Computed values

AgCu2 (space group Cmcm), applied [100]–[010] shear of +4.5% / r2SCAN / electronic DOS in a window of about ±0.2 eV centered on the Fermi energy 0.289 states/eV per atom / strain-induced change in total energy 5.142 meV/atom / σ_shear 2.699 GPa
Ti4AlC2O (space group P-6m2) / HSE06 / single-crystal elastic constant C33 375.8 GPa / single-crystal elastic constant C44 130.3 GPa / Poisson's ratio (Hill) 0.189 / aggregate compressional wave velocity VP 9.124 km s⁻¹ / transverse acoustic velocity vT in polycrystalline form 5.649 km s⁻¹ / elastic-constant Debye temperature TD 817.1 K